sodalite-type C4A3, Cl_O, site 2a at 0 0 0 by r2SCAN with HSE06 band edges → number of unpaired electrons per defect of charge +1 0.00, number of unpaired electrons per defect of charge 0 1, number of unpaired electrons per defect of charge -1 0.00
spinel MgSc2Se4 (space group Fd-3m), Sc on Mg's site by HSE06 → E(+/0) - E_VBM 2.00 eV, donor ionization energy (+/0) 0.03 eV